Relaxed structures from a DFT study of an adatom of H on free-standing monolayer BiOCl

They can include metastable forms and reference structures, such as a clean host or a free molecule. Learned potentials proposed many of the starting structures, and made any amorphous part.

A slab (Bi50Cl50HO50, charge +2, net moment 1 μB), relaxed in r2SCAN+rVV10:
151
Lattice="19.2536 0 0 0 19.2536 0 0 0 21" pbc="T T F"
Cl 3.825 0.009 6.885
Cl 7.702 0.006 6.872
Cl 11.578 0.009 6.886
Cl 15.412 0.009 6.907
Cl 19.245 0.008 6.906
Cl 3.825 3.841 6.885
Cl 7.702 3.844 6.872
Cl 11.578 3.842 6.885
Cl 15.412 3.841 6.906
Cl 19.246 3.842 6.907
Cl 3.84 7.69 6.864
Cl 7.702 7.696 6.869
Cl 11.563 7.69 6.865
Cl 15.413 7.674 6.885
Cl 19.244 7.675 6.885
Cl 3.846 11.552 6.869
Cl 7.702 11.552 6.864
Cl 11.557 11.552 6.869
Cl 15.409 11.552 6.872
Cl 19.248 11.552 6.872
Cl 3.84 15.414 6.864
Cl 7.702 15.407 6.869
Cl 11.564 15.413 6.865
Cl 15.411 15.428 6.885
Cl 19.245 15.429 6.885
Bi 1.921 1.925 8.248
Bi 5.777 1.925 8.235
Bi 9.628 1.925 8.235
Bi 13.484 1.925 8.249
Bi 1.947 5.797 8.225
Bi 5.783 5.779 8.231
Bi 9.621 5.779 8.231
Bi 13.457 5.797 8.226
Bi 17.328 5.772 8.249
Bi 1.929 9.633 8.231
Bi 5.779 9.629 8.227
Bi 9.624 9.629 8.227
Bi 13.474 9.633 8.231
Bi 17.329 9.627 8.234
Bi 1.929 13.47 8.231
Bi 5.779 13.474 8.227
Bi 9.625 13.474 8.227
Bi 13.474 13.471 8.231
Bi 17.328 13.477 8.235
Bi 1.947 17.307 8.225
Bi 5.783 17.325 8.231
Bi 9.621 17.325 8.231
Bi 13.458 17.307 8.226
Bi 17.329 17.333 8.249
Bi 17.329 1.926 8.303
O 5.779 0.002 9.505
O 9.624 0.002 9.505
O 3.848 1.925 9.512
O 7.702 1.925 9.503
O 11.555 1.925 9.513
O 5.779 3.848 9.505
O 9.624 3.848 9.505
O 1.925 3.862 9.518
O 13.479 3.862 9.519
O 0.012 5.775 9.518
O 3.851 5.779 9.503
O 7.702 5.776 9.502
O 11.552 5.779 9.504
O 15.392 5.775 9.519
O 1.929 7.701 9.503
O 5.776 7.701 9.5
O 9.627 7.701 9.501
O 13.474 7.701 9.504
O 17.329 7.698 9.512
O 3.85 9.626 9.5
O 7.702 9.63 9.5
O 11.553 9.626 9.5
O 15.406 9.629 9.505
O 19.251 9.629 9.505
O 1.926 11.552 9.502
O 5.78 11.552 9.499
O 9.624 11.552 9.5
O 13.478 11.552 9.502
O 17.328 11.552 9.503
O 3.85 13.478 9.5
O 7.702 13.474 9.5
O 11.553 13.477 9.501
O 15.406 13.474 9.505
O 19.251 13.474 9.505
O 1.929 15.403 9.503
O 5.776 15.403 9.5
O 9.628 15.403 9.501
O 13.474 15.402 9.504
O 17.328 15.406 9.513
O 0.012 17.329 9.518
O 3.851 17.325 9.503
O 7.702 17.328 9.502
O 11.552 17.324 9.504
O 15.392 17.329 9.519
O 1.925 19.242 9.518
O 13.479 19.242 9.52
O 17.328 0.016 9.565
O 15.419 1.925 9.567
O 19.238 1.925 9.566
O 17.328 3.834 9.567
Bi 3.874 0.002 10.784
Bi 11.53 0.002 10.784
Bi 3.874 3.848 10.784
Bi 11.529 3.848 10.785
Bi 0.07 3.92 10.762
Bi 7.702 3.853 10.771
Bi 15.333 3.92 10.763
Bi 3.857 7.707 10.764
Bi 7.701 7.703 10.773
Bi 11.546 7.707 10.764
Bi 15.406 7.724 10.784
Bi 19.252 7.724 10.784
Bi 0.003 11.552 10.771
Bi 3.853 11.552 10.773
Bi 7.702 11.552 10.762
Bi 11.551 11.552 10.773
Bi 15.401 11.551 10.771
Bi -0.002 15.379 10.784
Bi 3.857 15.396 10.764
Bi 7.702 15.401 10.773
Bi 11.547 15.397 10.764
Bi 15.406 15.379 10.784
Bi 0.07 19.184 10.763
Bi 15.335 19.183 10.764
Bi 7.702 19.251 10.771
Cl 5.775 1.925 12.144
Cl 9.627 1.926 12.144
Cl 5.776 5.774 12.138
Cl 9.627 5.774 12.138
Cl 1.923 9.626 12.138
Cl 5.776 9.626 12.132
Cl 9.627 9.626 12.132
Cl 13.48 9.626 12.138
Cl 17.328 9.626 12.144
Cl 1.923 13.478 12.138
Cl 5.776 13.477 12.132
Cl 9.627 13.477 12.133
Cl 13.48 13.477 12.138
Cl 17.329 13.478 12.144
Cl 5.775 17.33 12.138
Cl 9.627 17.33 12.138
Cl 1.945 1.925 12.165
Cl 13.455 1.925 12.167
Cl 1.919 5.77 12.155
Cl 13.484 5.77 12.155
Cl 17.329 5.796 12.165
Cl 1.919 17.335 12.155
Cl 13.483 17.334 12.155
Cl 17.328 17.306 12.166
Cl 17.332 1.928 12.844
H 17.325 1.936 14.136

A slab (Bi50Cl50HO50, net moment 1 μB), relaxed in r2SCAN+rVV10:
151
Lattice="19.2536 0 0 0 19.2536 0 0 0 21" pbc="T T F"
Cl 11.57 3.841 7.516
Cl 15.396 3.84 7.529
Cl 3.875 3.874 7.501
Cl 7.72 3.855 7.505
Cl 19.234 3.88 7.49
Cl 3.855 7.72 7.505
Cl 7.715 7.715 7.503
Cl 11.561 7.705 7.508
Cl 15.402 7.705 7.513
Cl 19.249 7.713 7.512
Cl 3.842 11.57 7.516
Cl 7.705 11.561 7.508
Cl 11.562 11.562 7.507
Cl 15.416 11.573 7.523
Cl 19.244 11.58 7.533
Cl 3.841 15.397 7.529
Cl 7.705 15.402 7.513
Cl 11.573 15.416 7.523
Cl 3.88 19.234 7.49
Cl 7.713 19.249 7.512
Cl 11.58 19.244 7.533
Cl 0.002 0.002 7.551
Cl 15.416 15.416 7.555
Cl 19.229 15.405 7.558
Cl 15.405 19.228 7.558
Bi 1.923 1.924 8.908
Bi 5.777 1.937 8.89
Bi 9.63 1.928 8.901
Bi 13.481 1.936 8.912
Bi 17.358 1.932 8.931
Bi 1.937 5.777 8.89
Bi 5.783 5.784 8.888
Bi 9.631 5.781 8.896
Bi 13.481 5.781 8.901
Bi 17.333 5.775 8.897
Bi 1.928 9.63 8.902
Bi 5.781 9.631 8.896
Bi 9.629 9.629 8.894
Bi 13.479 9.625 8.9
Bi 17.332 9.626 8.902
Bi 1.936 13.481 8.912
Bi 5.78 13.48 8.902
Bi 9.625 13.478 8.9
Bi 13.466 13.466 8.901
Bi 17.327 13.484 8.927
Bi 5.775 17.333 8.897
Bi 9.626 17.332 8.902
Bi 13.484 17.327 8.926
Bi 1.931 17.358 8.932
Bi 17.329 17.329 8.961
O 2.016 0.009 10.122
O 0.008 2.017 10.121
O 5.776 0.004 10.153
O 9.624 0.003 10.168
O 13.485 0.004 10.2
O 17.331 0.002 10.237
O 7.704 1.93 10.16
O 11.556 1.927 10.173
O 15.398 1.918 10.206
O 3.873 1.954 10.166
O 1.955 3.873 10.166
O 5.794 3.867 10.152
O 9.633 3.853 10.161
O 13.484 3.855 10.175
O 17.307 3.864 10.178
O 0.004 5.776 10.153
O 3.867 5.794 10.152
O 7.713 5.787 10.158
O 11.555 5.777 10.166
O 15.397 5.784 10.173
O 1.93 7.704 10.16
O 5.787 7.713 10.158
O 9.634 7.707 10.158
O 13.476 7.707 10.164
O 17.33 7.702 10.166
O 0.003 9.624 10.168
O 3.853 9.634 10.161
O 7.707 9.634 10.158
O 11.554 9.63 10.162
O 15.405 9.627 10.164
O 17.333 11.55 10.177
O 1.926 11.556 10.173
O 5.777 11.555 10.166
O 9.63 11.554 10.162
O 13.475 11.55 10.167
O 0.004 13.485 10.2
O 3.855 13.484 10.174
O 7.707 13.476 10.164
O 11.55 13.475 10.167
O 15.395 13.469 10.18
O 1.918 15.398 10.206
O 5.784 15.397 10.173
O 9.627 15.405 10.164
O 13.469 15.395 10.18
O 17.328 15.414 10.237
O 0.002 17.33 10.237
O 3.864 17.307 10.178
O 7.702 17.33 10.166
O 11.549 17.333 10.177
O 15.414 17.328 10.237
Bi 3.845 0.021 11.42
Bi 7.69 0.006 11.426
Bi 11.531 0 11.449
Bi 15.354 0.039 11.449
Bi 0.021 3.845 11.421
Bi 3.862 3.862 11.43
Bi 7.701 3.857 11.425
Bi 11.549 3.856 11.432
Bi 15.407 3.875 11.444
Bi 0.006 7.69 11.427
Bi 3.857 7.701 11.425
Bi 7.705 7.705 11.426
Bi 11.554 7.705 11.43
Bi 15.407 7.702 11.434
Bi 0 11.531 11.449
Bi 3.856 11.549 11.432
Bi 15.406 11.538 11.441
Bi 7.705 11.554 11.43
Bi 11.55 11.55 11.431
Bi 0.039 15.355 11.449
Bi 3.875 15.407 11.444
Bi 7.702 15.407 11.434
Bi 11.538 15.406 11.441
Bi 15.359 15.359 11.451
Bi 19.206 19.206 11.547
Cl 5.803 1.946 12.815
Cl 9.628 1.928 12.82
Cl 13.477 1.915 12.842
Cl 17.367 1.939 12.844
Cl 1.981 1.98 12.83
Cl 1.946 5.803 12.816
Cl 5.8 5.799 12.815
Cl 9.634 5.782 12.815
Cl 13.475 5.785 12.824
Cl 17.317 5.796 12.822
Cl 1.929 9.628 12.82
Cl 5.783 9.634 12.816
Cl 9.63 9.63 12.817
Cl 13.474 9.627 12.822
Cl 17.332 9.624 12.824
Cl 17.318 13.42 12.834
Cl 1.916 13.477 12.842
Cl 5.786 13.475 12.824
Cl 9.627 13.475 12.822
Cl 13.467 13.467 12.836
Cl 5.797 17.317 12.822
Cl 9.624 17.332 12.823
Cl 13.42 17.318 12.834
Cl 1.94 17.366 12.844
H 17.938 17.938 12.841
Cl 16.989 16.99 13.51

A slab (Bi50Cl50HO50, net moment 1 μB), relaxed in r2SCAN+rVV10:
151
Lattice="19.2536 0 0 0 19.2536 0 0 0 21" pbc="T T F"
Cl 0.006 -0.001 7.445
Cl 3.837 0.002 7.429
Cl 7.702 0.001 7.423
Cl 11.567 0.002 7.429
Cl 15.398 -0.001 7.445
Cl -0.001 3.854 7.45
Cl 3.833 3.855 7.435
Cl 7.702 3.857 7.428
Cl 11.571 3.855 7.435
Cl 15.405 3.854 7.45
Cl 3.837 7.701 7.439
Cl 7.702 7.707 7.438
Cl 11.567 7.701 7.438
Cl 7.702 11.547 7.44
Cl 3.838 11.55 7.443
Cl 11.566 11.55 7.443
Cl 3.839 15.398 7.431
Cl 7.702 15.395 7.43
Cl 11.565 15.398 7.431
Cl 15.416 7.685 7.457
Cl 19.241 7.685 7.457
Cl 15.416 11.559 7.456
Cl 19.242 11.559 7.456
Cl 15.413 15.413 7.451
Cl 19.245 15.413 7.451
Bi 1.932 1.933 8.806
Bi 5.781 1.929 8.81
Bi 9.623 1.929 8.81
Bi 13.472 1.933 8.806
Bi 17.329 1.922 8.837
Bi 1.944 5.797 8.816
Bi 5.781 5.783 8.823
Bi 9.623 5.783 8.823
Bi 13.461 5.797 8.816
Bi 17.329 5.767 8.839
Bi 1.924 9.63 8.839
Bi 5.778 9.629 8.831
Bi 9.627 9.629 8.831
Bi 13.481 9.63 8.839
Bi 17.329 9.627 8.843
Bi 1.93 13.467 8.83
Bi 5.779 13.471 8.826
Bi 9.625 13.471 8.826
Bi 13.474 13.467 8.83
Bi 17.329 13.483 8.842
Bi 1.948 17.307 8.799
Bi 5.783 17.323 8.812
Bi 9.621 17.323 8.812
Bi 13.456 17.307 8.799
Bi 17.329 17.336 8.833
O 5.781 0.001 10.072
O 9.623 0.001 10.072
O 17.329 0.014 10.122
O 0.002 1.925 10.102
O 3.853 1.93 10.077
O 7.702 1.927 10.076
O 11.551 1.93 10.077
O 15.402 1.925 10.102
O 17.329 3.824 10.126
O 1.923 3.857 10.093
O 5.781 3.852 10.081
O 9.623 3.852 10.081
O 13.481 3.857 10.093
O 0.007 5.762 10.108
O 3.853 5.777 10.088
O 7.702 5.78 10.087
O 11.551 5.777 10.088
O 15.397 5.762 10.108
O 1.92 7.7 10.099
O 5.775 7.703 10.094
O 9.629 7.703 10.094
O 13.484 7.7 10.099
O 17.329 7.69 10.107
O 3.847 9.627 10.098
O 7.702 9.628 10.093
O 11.557 9.627 10.098
O 15.408 9.626 10.111
O 19.249 9.626 10.111
O 1.919 11.554 10.102
O 5.774 11.551 10.096
O 9.63 11.551 10.096
O 13.485 11.554 10.102
O 17.329 11.558 10.106
O 0 13.488 10.11
O 3.85 13.477 10.092
O 7.702 13.473 10.089
O 11.554 13.477 10.092
O 15.404 13.488 10.11
O 1.923 15.402 10.094
O 5.779 15.401 10.083
O 9.625 15.401 10.083
O 13.481 15.402 10.094
O 17.329 15.428 10.115
O 0.012 17.335 10.092
O 3.857 17.323 10.076
O 7.702 17.326 10.078
O 11.547 17.323 10.076
O 15.392 17.335 10.092
O 1.939 19.248 10.069
O 13.465 19.248 10.069
Bi 3.876 0.002 11.345
Bi 7.702 0 11.339
Bi 11.528 0.002 11.345
Bi 0.056 3.89 11.326
Bi 7.702 3.851 11.346
Bi 15.348 3.89 11.326
Bi 7.702 15.401 11.349
Bi 0.079 19.221 11.3
Bi 15.325 19.221 11.3
Bi 3.871 3.846 11.354
Bi 11.533 3.846 11.354
Bi -0.001 7.712 11.374
Bi 3.856 7.702 11.358
Bi 7.702 7.704 11.358
Bi 11.549 7.702 11.358
Bi 15.405 7.712 11.374
Bi -0.001 11.552 11.373
Bi 3.854 11.553 11.362
Bi 7.702 11.552 11.36
Bi 11.55 11.553 11.362
Bi 15.405 11.552 11.373
Bi 0.02 15.385 11.356
Bi 3.862 15.405 11.351
Bi 11.542 15.405 11.351
Bi 15.383 15.385 11.356
Cl 1.955 1.917 12.747
Cl 5.776 1.922 12.735
Cl 9.628 1.922 12.735
Cl 13.449 1.917 12.747
Cl 1.914 5.751 12.75
Cl 5.776 5.769 12.743
Cl 9.628 5.769 12.743
Cl 13.49 5.751 12.75
Cl 5.773 9.625 12.747
Cl 9.631 9.625 12.747
Cl 5.776 13.482 12.743
Cl 9.629 13.482 12.743
Cl 1.936 17.348 12.743
Cl 5.777 17.335 12.735
Cl 9.627 17.335 12.735
Cl 13.468 17.348 12.743
Cl 17.329 5.755 12.771
Cl 1.918 9.623 12.754
Cl 13.486 9.623 12.754
Cl 17.329 9.621 12.761
Cl 1.917 13.494 12.751
Cl 13.487 13.494 12.751
Cl 17.329 13.494 12.759
Cl 17.329 17.461 12.898
H 17.329 0.187 13.577
Cl 17.328 1.521 13.562

A slab (Bi50Cl50HO50, net moment 1 μB), relaxed in HSE06:
151
Lattice="19.2772 0 0 0 19.2772 0 0 0 21" pbc="T T F"
Cl 0.015 0.015 7.246
Cl 11.583 3.842 7.216
Cl 15.401 3.85 7.229
Cl 3.892 3.892 7.206
Cl 7.73 3.86 7.209
Cl 19.245 3.901 7.182
Cl 3.86 7.73 7.209
Cl 7.729 7.728 7.207
Cl 11.574 7.718 7.211
Cl 15.415 7.716 7.216
Cl 19.267 7.72 7.216
Cl 3.842 11.582 7.216
Cl 7.718 11.574 7.211
Cl 11.584 11.584 7.211
Cl 15.43 11.591 7.229
Cl 19.262 11.591 7.234
Cl 3.85 15.401 7.23
Cl 7.716 15.415 7.216
Cl 11.591 15.43 7.229
Cl 3.902 19.245 7.182
Cl 7.72 19.267 7.216
Cl 11.591 19.261 7.234
Cl 15.44 15.44 7.253
Cl 19.238 15.412 7.255
Cl 15.412 19.238 7.255
Bi 1.905 1.905 8.632
Bi 5.775 1.94 8.606
Bi 9.635 1.929 8.614
Bi 13.491 1.949 8.615
Bi 17.397 1.929 8.647
Bi 1.94 5.775 8.606
Bi 5.785 5.785 8.602
Bi 9.637 5.789 8.611
Bi 13.495 5.79 8.611
Bi 17.359 5.774 8.608
Bi 1.929 9.635 8.615
Bi 5.79 9.637 8.611
Bi 9.639 9.639 8.611
Bi 13.495 9.634 8.617
Bi 17.352 9.632 8.616
Bi 1.949 13.491 8.615
Bi 5.79 13.495 8.611
Bi 9.634 13.495 8.617
Bi 13.472 13.472 8.616
Bi 17.351 13.499 8.634
Bi 1.929 17.397 8.647
Bi 5.774 17.359 8.608
Bi 9.632 17.351 8.616
Bi 13.499 17.351 8.634
Bi 17.332 17.332 8.663
O 2.041 0.006 9.81
O 0.007 2.041 9.81
O 5.777 0 9.858
O 9.632 0 9.873
O 13.496 0.001 9.897
O 17.341 0.001 9.935
O 7.71 1.929 9.866
O 11.567 1.928 9.874
O 15.407 1.919 9.908
O 3.881 1.96 9.88
O 1.96 3.881 9.88
O 5.804 3.873 9.858
O 9.643 3.855 9.865
O 13.495 3.859 9.875
O 17.319 3.865 9.883
O 0.001 5.777 9.858
O 3.873 5.803 9.858
O 7.724 5.795 9.866
O 11.565 5.783 9.872
O 15.409 5.79 9.878
O 1.93 7.709 9.866
O 5.795 7.724 9.866
O 9.647 7.718 9.864
O 13.489 7.716 9.87
O 17.349 7.708 9.872
O 0 9.632 9.873
O 3.855 9.642 9.865
O 7.718 9.646 9.864
O 11.569 9.644 9.872
O 15.423 9.636 9.872
O 1.928 11.567 9.874
O 5.783 11.565 9.873
O 9.644 11.569 9.872
O 13.493 11.566 9.874
O 17.349 11.561 9.882
O 0.001 13.496 9.897
O 3.859 13.495 9.875
O 7.716 13.489 9.871
O 11.566 13.493 9.874
O 15.412 13.496 9.897
O 1.919 15.406 9.908
O 5.791 15.409 9.878
O 9.636 15.422 9.872
O 13.496 15.412 9.897
O 17.346 15.433 9.934
O 0.001 17.341 9.935
O 3.865 17.318 9.883
O 7.709 17.349 9.872
O 11.561 17.349 9.882
O 15.433 17.346 9.934
Bi 3.827 0.025 11.116
Bi 7.688 0.004 11.122
Bi 11.536 -0.001 11.144
Bi 15.352 0.056 11.128
Bi 0.025 3.826 11.116
Bi 3.859 3.859 11.136
Bi 7.705 3.859 11.124
Bi 11.557 3.86 11.125
Bi 15.422 3.886 11.136
Bi 0.005 7.688 11.122
Bi 3.86 7.705 11.124
Bi 7.712 7.711 11.125
Bi 11.566 7.712 11.129
Bi 15.426 7.706 11.133
Bi -0.001 11.535 11.145
Bi 15.43 11.544 11.143
Bi 3.86 11.557 11.125
Bi 7.713 11.566 11.129
Bi 11.561 11.561 11.13
Bi 0.056 15.352 11.128
Bi 3.887 15.422 11.136
Bi 7.706 15.426 11.133
Bi 11.544 15.43 11.143
Bi 15.36 15.36 11.136
Bi 19.118 19.118 11.331
Cl 9.642 1.925 12.527
Cl 13.494 1.904 12.547
Cl 1.996 1.995 12.531
Cl 5.818 1.952 12.526
Cl 1.952 5.817 12.526
Cl 5.813 5.813 12.525
Cl 9.649 5.788 12.525
Cl 13.489 5.79 12.533
Cl 17.324 5.807 12.531
Cl 1.925 9.642 12.527
Cl 5.788 9.649 12.525
Cl 9.646 9.646 12.528
Cl 13.493 9.641 12.533
Cl 17.35 9.639 12.532
Cl 17.342 13.431 12.545
Cl 1.904 13.494 12.547
Cl 5.79 13.489 12.533
Cl 9.641 13.493 12.533
Cl 13.502 13.502 12.548
Cl 5.807 17.324 12.531
Cl 9.639 17.35 12.532
Cl 13.43 17.342 12.545
Cl 17.383 1.929 12.562
Cl 1.928 17.383 12.563
H 17.724 17.722 13.09
Cl 16.938 16.939 13.818

A slab (Bi50Cl50HO50, charge -1), relaxed in r2SCAN+rVV10:
151
Lattice="19.2536 0 0 0 19.2536 0 0 0 21" pbc="T T F"
Cl 0 -0.001 7.136
Cl 3.931 0 7.085
Cl 7.702 0 7.104
Cl 11.554 0 7.102
Cl 15.326 0 7.084
Cl 0.002 3.928 7.084
Cl 3.881 3.877 7.113
Cl 7.704 3.855 7.092
Cl 11.552 3.856 7.091
Cl 15.375 3.879 7.112
Cl 0.002 7.699 7.103
Cl 3.857 7.701 7.091
Cl 7.706 7.705 7.078
Cl 11.548 7.705 7.078
Cl 15.399 7.702 7.091
Cl 3.856 11.55 7.091
Cl 7.707 11.547 7.078
Cl 11.548 11.546 7.077
Cl 15.4 11.55 7.091
Cl 0.001 11.552 7.102
Cl 0.001 15.325 7.085
Cl 3.881 15.374 7.113
Cl 7.704 15.397 7.092
Cl 11.552 15.396 7.091
Cl 15.375 15.373 7.112
Bi 5.749 1.93 8.487
Bi 9.627 1.925 8.492
Bi 13.502 1.93 8.488
Bi 1.927 5.751 8.487
Bi 5.782 5.785 8.481
Bi 9.626 5.78 8.488
Bi 13.468 5.785 8.481
Bi 17.321 5.75 8.487
Bi 1.923 9.628 8.491
Bi 5.779 9.627 8.488
Bi 9.626 9.627 8.485
Bi 13.473 9.628 8.488
Bi 17.327 9.628 8.491
Bi 1.929 13.504 8.488
Bi 5.784 13.47 8.482
Bi 9.627 13.475 8.488
Bi 13.469 13.471 8.482
Bi 17.323 13.504 8.488
Bi 5.75 17.324 8.488
Bi 9.628 17.33 8.492
Bi 13.503 17.324 8.488
Bi 1.866 1.869 8.599
Bi 17.384 1.868 8.599
Bi 1.868 17.385 8.6
Bi 17.385 17.386 8.599
O 9.628 3.851 9.748
O 0 5.771 9.75
O 9.627 7.707 9.748
O 3.851 9.627 9.747
O 7.707 9.627 9.748
O 11.547 9.627 9.748
O 15.403 9.627 9.748
O 9.627 11.547 9.748
O 9.628 15.402 9.748
O 2.045 0 9.771
O 5.771 0 9.751
O 9.628 0 9.755
O 13.483 0 9.751
O 17.208 0 9.77
O 7.702 1.928 9.756
O 11.554 1.928 9.757
O -0.001 2.046 9.771
O 3.878 1.958 9.804
O 15.375 1.958 9.804
O 1.957 3.878 9.805
O 5.787 3.873 9.762
O 13.466 3.874 9.761
O 17.295 3.878 9.804
O 3.873 5.787 9.761
O 7.711 5.785 9.753
O 11.543 5.785 9.753
O 15.38 5.788 9.761
O 1.928 7.7 9.755
O 5.784 7.711 9.753
O 13.469 7.711 9.753
O 17.326 7.7 9.756
O 0 9.627 9.755
O 5.785 11.542 9.753
O 13.469 11.542 9.753
O 1.927 11.552 9.755
O 17.326 11.552 9.756
O 0 13.483 9.751
O 3.874 13.467 9.762
O 7.712 13.469 9.753
O 11.543 13.469 9.754
O 15.38 13.466 9.761
O 1.958 15.375 9.805
O 5.788 15.38 9.762
O 13.466 15.38 9.761
O 17.296 15.375 9.804
O 0 17.208 9.771
O 3.879 17.296 9.805
O 7.702 17.326 9.756
O 11.554 17.326 9.756
O 15.375 17.296 9.805
Bi 3.867 0 11.004
Bi 7.7 0 11.016
Bi 11.556 0 11.017
Bi 15.387 0 11.006
Bi 7.707 3.847 11.019
Bi 11.547 3.847 11.02
Bi 0 3.868 11.005
Bi 3.887 3.886 11.023
Bi 15.367 3.887 11.023
Bi -0.002 7.699 11.015
Bi 3.845 7.706 11.019
Bi 7.702 7.703 11.016
Bi 11.55 7.703 11.016
Bi 15.406 7.707 11.019
Bi 3.847 11.546 11.019
Bi 15.405 11.547 11.02
Bi -0.001 11.555 11.016
Bi 7.702 11.551 11.016
Bi 11.55 11.551 11.016
Bi 0 15.387 11.006
Bi 3.886 15.367 11.025
Bi 7.708 15.407 11.019
Bi 11.547 15.406 11.02
Bi 15.368 15.367 11.024
Bi 0.002 0.003 12.1
Cl 9.627 1.925 12.418
Cl 5.83 1.951 12.438
Cl 13.426 1.951 12.441
Cl 1.952 5.828 12.439
Cl 5.798 5.797 12.429
Cl 9.627 5.783 12.422
Cl 13.457 5.798 12.43
Cl 17.302 5.829 12.439
Cl 1.925 9.627 12.417
Cl 5.782 9.628 12.421
Cl 9.627 9.627 12.42
Cl 13.473 9.627 12.422
Cl 17.331 9.627 12.418
Cl 1.952 13.428 12.438
Cl 17.303 13.426 12.439
Cl 5.799 13.457 12.43
Cl 9.627 13.472 12.422
Cl 13.457 13.455 12.43
Cl 5.829 17.304 12.437
Cl 9.627 17.33 12.418
Cl 13.426 17.303 12.44
Cl 1.933 1.939 12.542
Cl 17.321 1.933 12.541
Cl 1.939 17.313 12.539
Cl 17.316 17.319 12.538
H 0.003 -0.001 13.923

A slab (Bi50Cl50HO50, charge -2, net moment 1 μB), relaxed in r2SCAN+rVV10:
151
Lattice="19.2536 0 0 0 19.2536 0 0 0 21" pbc="T T F"
Cl 0 0 7.141
Cl 3.927 0 7.083
Cl 7.701 0 7.096
Cl 11.553 0 7.096
Cl 15.326 0 7.082
Cl 0 3.928 7.082
Cl 3.879 3.88 7.108
Cl 7.704 3.856 7.086
Cl 11.55 3.855 7.086
Cl 15.374 3.88 7.108
Cl 0 7.701 7.097
Cl 3.855 7.703 7.086
Cl 7.706 7.706 7.073
Cl 11.548 7.706 7.073
Cl 15.399 7.703 7.086
Cl 3.855 11.549 7.086
Cl 7.706 11.547 7.073
Cl 11.548 11.547 7.073
Cl 15.398 11.549 7.086
Cl 0 11.552 7.097
Cl 0 15.325 7.082
Cl 3.879 15.373 7.108
Cl 7.704 15.398 7.086
Cl 11.55 15.398 7.086
Cl 15.374 15.373 7.108
Bi 5.752 1.93 8.497
Bi 9.627 1.923 8.501
Bi 13.501 1.93 8.496
Bi 1.93 5.752 8.497
Bi 5.784 5.784 8.492
Bi 9.627 5.778 8.498
Bi 13.469 5.784 8.492
Bi 17.323 5.752 8.497
Bi 1.923 9.627 8.502
Bi 5.778 9.626 8.498
Bi 9.627 9.626 8.494
Bi 13.475 9.626 8.498
Bi 17.33 9.626 8.502
Bi 1.931 13.501 8.496
Bi 5.784 13.469 8.492
Bi 9.627 13.474 8.498
Bi 13.469 13.469 8.492
Bi 17.323 13.501 8.496
Bi 5.752 17.323 8.497
Bi 9.627 17.329 8.501
Bi 13.501 17.323 8.496
Bi 1.868 1.869 8.61
Bi 17.385 1.868 8.609
Bi 1.869 17.384 8.609
Bi 17.385 17.384 8.609
O 2.043 0 9.782
O 5.771 0 9.756
O 9.627 0 9.763
O 13.482 0 9.756
O 17.21 0 9.781
O 7.7 1.927 9.764
O 11.553 1.927 9.764
O 0 2.043 9.781
O 3.879 1.957 9.812
O 15.375 1.957 9.812
O 1.957 3.878 9.812
O 5.787 3.873 9.768
O 9.627 3.851 9.756
O 13.467 3.873 9.768
O 17.296 3.878 9.812
O 0 5.771 9.757
O 3.873 5.787 9.769
O 7.711 5.783 9.761
O 11.543 5.783 9.761
O 15.381 5.786 9.769
O 1.927 7.7 9.764
O 5.783 7.71 9.761
O 9.627 7.706 9.756
O 13.47 7.71 9.761
O 17.326 7.7 9.764
O 0 9.626 9.763
O 3.851 9.626 9.756
O 7.706 9.626 9.756
O 11.547 9.626 9.756
O 15.402 9.626 9.756
O 5.783 11.543 9.761
O 9.627 11.547 9.756
O 13.47 11.543 9.761
O 1.927 11.553 9.764
O 17.326 11.553 9.764
O 0 13.482 9.757
O 3.873 13.466 9.768
O 7.711 13.47 9.761
O 11.543 13.47 9.761
O 15.381 13.466 9.768
O 1.957 15.374 9.812
O 5.787 15.38 9.768
O 9.627 15.402 9.756
O 13.467 15.38 9.768
O 17.296 15.374 9.812
O 0 17.21 9.781
O 3.879 17.295 9.812
O 7.7 17.326 9.764
O 11.553 17.326 9.763
O 15.375 17.296 9.811
Bi 3.868 0 11.009
Bi 7.699 0 11.021
Bi 11.555 -0.001 11.021
Bi 15.385 -0.001 11.009
Bi 7.707 3.847 11.024
Bi 11.546 3.847 11.024
Bi 0 3.868 11.009
Bi 3.886 3.885 11.027
Bi 15.367 3.885 11.027
Bi 0 7.698 11.021
Bi 3.847 7.707 11.024
Bi 7.703 7.703 11.021
Bi 11.55 7.703 11.021
Bi 15.406 7.706 11.024
Bi 3.848 11.546 11.024
Bi 7.703 11.55 11.021
Bi 11.551 11.55 11.021
Bi 15.406 11.546 11.024
Bi 0 11.555 11.021
Bi 0 15.385 11.008
Bi 3.886 15.368 11.027
Bi 7.707 15.406 11.024
Bi 11.547 15.406 11.024
Bi 15.368 15.367 11.027
Bi 0 0 12.097
Cl 9.627 1.924 12.439
Cl 9.627 5.783 12.443
Cl 1.924 9.627 12.439
Cl 5.784 9.627 12.443
Cl 9.627 9.626 12.442
Cl 13.469 9.627 12.443
Cl 17.329 9.627 12.439
Cl 9.627 13.47 12.443
Cl 9.627 17.329 12.439
Cl 5.826 1.951 12.462
Cl 13.427 1.951 12.462
Cl 1.951 5.826 12.462
Cl 5.798 5.798 12.45
Cl 13.455 5.797 12.45
Cl 17.302 5.826 12.462
Cl 1.951 13.426 12.462
Cl 17.302 13.427 12.462
Cl 5.798 13.455 12.45
Cl 13.455 13.456 12.45
Cl 5.826 17.302 12.462
Cl 13.427 17.302 12.462
Cl 1.935 1.933 12.559
Cl 17.319 1.933 12.559
Cl 1.935 17.319 12.558
Cl 17.319 17.319 12.559
H 0.003 0 13.927
